Computed values

At the r2SCAN + spin-orbit coupling level, MnFe in Pmmn shows a MAE/V of 0.053 MJ/m³ and a magnetocrystalline anisotropy (MCA) of 0.0042 meV per magnetic atom. According to r2SCAN + spin-orbit coupling, tantalum nickel silicide (Ta2Ni3Si) in P6_3/mmc has a MAE/V of -0.39 MJ/m³ and a magnetocrystalline anisotropy (MCA) of -0.038 meV per magnetic atom. According to r2SCAN + spin-orbit coupling, MgV4Ru5 intermetallic in P4/mmm has a MAE/V of 0.072 MJ/m³ and a magnetocrystalline anisotropy (MCA) of 0.015 meV per magnetic atom. According to r2SCAN + spin-orbit coupling, cobalt zinc boride (Co2ZnB) in C2/m has a MAE/V of 0.0003 MJ/m³ and a magnetocrystalline anisotropy (MCA) of 0.00 meV per magnetic atom. According to r2SCAN + spin-orbit coupling, Sc3Co2Cd intermetallic in P4/mmm has a MAE/V of -0.067 MJ/m³ and a magnetocrystalline anisotropy (MCA) of -0.022 meV per magnetic atom. According to r2SCAN + spin-orbit coupling, tantalum iron arsenide (Ta4FeAs) in P4/mcc has a MAE/V of 0.13 MJ/m³ and a magnetocrystalline anisotropy (MCA) of 0.079 meV per magnetic atom. According to r2SCAN + spin-orbit coupling, NiPd5 intermetallic in P4/mmm has a MAE/V of -0.70 MJ/m³ and a magnetocrystalline anisotropy (MCA) of -0.37 meV per magnetic atom. At the r2SCAN + spin-orbit coupling level, gadolinium aluminate (GdAlO3) in R-3c shows a MAE/V of 0.11 MJ/m³ and a magnetocrystalline anisotropy (MCA) of 0.034 meV per magnetic atom. According to r2SCAN + spin-orbit coupling, cesium rhodium oxide (Cs4RhO5) in I4 has a MAE/V of -0.039 MJ/m³ and a magnetocrystalline anisotropy (MCA) of -0.056 meV per magnetic atom. According to r2SCAN + spin-orbit coupling, Li2CrZrS4 in P2/m has a MAE/V of 0.020 MJ/m³, a magnetocrystalline anisotropy (MCA) of 0.017 meV per magnetic atom and a magnetic anisotropy field HK of 0.17 T. According to r2SCAN + spin-orbit coupling, Mn6AlP4 in P-6m2 has a MAE/V of 0.11 MJ/m³ and a magnetocrystalline anisotropy (MCA) of 0.015 meV per magnetic atom. According to r2SCAN + spin-orbit coupling, VPd9Sb2 in P4/mmm has a MAE/V of 0.80 MJ/m³ and a magnetocrystalline anisotropy (MCA) of 0.94 meV per magnetic atom. According to r2SCAN + spin-orbit coupling, Co2AsP in P2_1/m has a MAE/V of 0.0033 MJ/m³ and a magnetocrystalline anisotropy (MCA) of 0.0005 meV per magnetic atom. At the r2SCAN + spin-orbit coupling level, Mn2Se3S in P-3m1 shows a MAE/V of 0.63 MJ/m³, a magnetocrystalline anisotropy (MCA) of 0.24 meV per magnetic atom, a magnetic anisotropy field HK of 2.7 T, a magnetic hardness parameter κ of 1.54 and a theoretical limit of the magnetic energy product (BH)_max of 67 kJ/m³. According to r2SCAN + spin-orbit coupling, Cr2Co3Ir3 intermetallic in Amm2 has a MAE/V of 7.75 MJ/m³ and a magnetocrystalline anisotropy (MCA) of 0.99 meV per magnetic atom. At the r2SCAN + spin-orbit coupling level, B20 manganese monogermanide shows a MAE/V of 0.34 MJ/m³ and a magnetocrystalline anisotropy (MCA) of 0.061 meV per magnetic atom.